First-principles data

clean Co(0001), C atom (bonded to 3 H and Al) of intact adsorbed AlMe2Cl, at a coverage of 1.19/nm²
functional: r2SCAN on r2SCAN+rVV10 geometries
remark: partly dissociated, with a bond stretched by over 18%; at best metastable, as a reacted form is lower
ground-state Bader charge of C: -0.76 e

surface-hydroxylated (0001) α-Al2O3 (areal density of bridging OH = 15.3 nm⁻²), C atom (in C12H29N3Ta; bonded to 3 H and C; one of 7 alike) of the adsorbed product of the step O-H* + Ta(NtBu)(NEt2)3 → O-Ta(NtBu)(NEt2)2* + HNEt2, at a coverage of 0.73/nm²
functional: r2SCAN on r2SCAN+rVV10 geometries
remark: the product may have lower forms
ground-state Bader charge of C: 0.02 e
net Bader charge of the core-ionized carbon atom, core-hole charge included: -1.08 e
ΔN_Bader of the adsorbate (core-hole state minus ground state, overestimates charge transfer): 0.12
highest minus lowest initial-state C 1s core-level shift (CLS) among like atoms: 0.39 eV

hydroxylated bixbyite In2O3(111) surface with 3.4 bridging OH groups per nm², C atom (in C2H3O2; bonded to 2 O and C) of reacted acetic acid (split into C2H3O2 (on In) and H (on O)), at a coverage of 0.56/nm²
functional: r2SCAN on r2SCAN+rVV10 geometries
remark: other products may be lower; less sure, as electrons probably drifted into a level that the hole pulls down
net Bader charge of the core-ionized carbon atom, core-hole charge included: 0.46 e
ΔN_Bader of the adsorbate (core-hole state minus ground state, overestimates charge transfer): 0.31

α-cristobalite SiO2(101) slab with single (Q3) silanols at a coverage of 4.9 nm⁻², C atom (in a molecule with no bond to the surface; bonded to 3 H and C; one of 3 alike) of intact adsorbed B(OEt)3, at a coverage of 0.61/nm²
functional: r2SCAN on r2SCAN+rVV10 geometries
ground-state Bader charge of C: 0.02 e
net Bader charge of the core-ionized carbon atom, core-hole charge included: -1.13 e
ΔN_Bader of the adsorbate (core-hole state minus ground state, overestimates charge transfer): 0.05
highest minus lowest initial-state C 1s core-level shift (CLS) among like atoms: 0.09 eV

β-Si3N4(0001) surface with 6.0 NH2 and 6.0 NH groups per nm², C atom (in a molecule with no bond to the surface; bonded to 3 H and C; one of 3 alike) of intact adsorbed dicobalt hexacarbonyl tert-butylacetylene, at a coverage of 0.67/nm²
functional: r2SCAN on r2SCAN+rVV10 geometries
ground-state Bader charge of C: 0.02 e
net Bader charge of the core-ionized carbon atom, core-hole charge included: -1.08 e
ΔN_Bader of the adsorbate (core-hole state minus ground state, overestimates charge transfer): 0.05
highest minus lowest initial-state C 1s core-level shift (CLS) among like atoms: 0.17 eV

amorphous HfO2 bearing 6.7 OH groups per square nanometer, C atom (bonded to 3 H and C; one of 2 alike) of intact adsorbed HNEt2, at a coverage of 0.84/nm²
functional: r2SCAN on r2SCAN+rVV10 geometries
remark: one small patch, and a learned potential made the glass
ground-state Bader charge of C: 0.03 e
net Bader charge of the core-ionized carbon atom, core-hole charge included: -1.10 e
ΔN_Bader of the adsorbate (core-hole state minus ground state, overestimates charge transfer): 0.09
highest minus lowest initial-state C 1s core-level shift (CLS) among like atoms: 0.25 eV

clean, distorted cubic TaN(100) surface, C atom (bonded to 3 H and Al) of intact adsorbed AlMe2(OiPr), at a coverage of 0.65/nm²
functional: r2SCAN on r2SCAN+rVV10 geometries
remark: the thin slab distorts; the surface is metastable, as it has a lower form
ground-state Bader charge of C: -0.63 e

clean Ta(110), C atom (bonded to 3 H and C) of intact adsorbed EtSH, at a coverage of 0.81/nm²
functional: r2SCAN on r2SCAN+rVV10 geometries
remark: at best metastable, as a reacted form is lower; a charge-transfer final state, so the main line may lie higher
net Bader charge of the core-ionized carbon atom, core-hole charge included: -1.11 e
ΔN_Bader of the adsorbate (core-hole state minus ground state, overestimates charge transfer): 0.48

AlN(10-10), with one NH2 on each top Al and one H on each top N, C atom (bonded to 3 H and Al; C-Al 1.95 Å) of intact adsorbed AlMe2Cl, coverage 1.08 per nm²
functional: r2SCAN on r2SCAN+rVV10 geometries
ground-state Bader charge of C: -0.71 e
net Bader charge of the core-ionized carbon atom, core-hole charge included: -1.36 e
ΔN_Bader of the adsorbate (core-hole state minus ground state, overestimates charge transfer): 0.09

(010) β-Ga2O3 hydroxylated to 5.8 bridging and 5.8 terminal OH/nm², C atom (in C2H6GaO; bonded to 3 H and O) of the adsorbed product of the step O-GaMe2* + N2O → O-GaMe(OMe)* + N2 (earlier: GaMe3 binds at O-H and loses Me as CH4), at a coverage of 0.73/nm²
functional: r2SCAN on r2SCAN+rVV10 geometries
remark: the product may have lower forms
ground-state Bader charge of C: 0.45 e
net Bader charge of the core-ionized carbon atom, core-hole charge included: -0.63 e
ΔN_Bader of the adsorbate (core-hole state minus ground state, overestimates charge transfer): 0.16

Si(100)(2×1) with 0.5 ML OH and 0.5 ML H paired on each dimer, with OH confined to one side of the row, C atom (in a molecule with no bond to the surface; bonded to N and 2 C; C-N 1.37 Å, C-C 1.40 to 1.41 Å) of intact adsorbed benzotriazole, at a coverage of 0.85/nm²
functional: r2SCAN on r2SCAN+rVV10 geometries
remark: the surface is metastable, as it has a lower form
ground-state Bader charge of C: 0.58 e
net Bader charge of the core-ionized carbon atom, core-hole charge included: -0.82 e
ΔN_Bader of the adsorbate (core-hole state minus ground state, overestimates charge transfer): 0.09

adsorbate-free Ge(100) with buckled Ge-Ge dimers in a p(2×2) arrangement, C atom (bonded to N and 2 C; one of 2 alike) of intact adsorbed benzotriazole, at a coverage of 0.78/nm²
functional: r2SCAN on r2SCAN+rVV10 geometries
ground-state Bader charge of C: 0.40 e
highest minus lowest initial-state C 1s core-level shift (CLS) among like atoms: 0.27 eV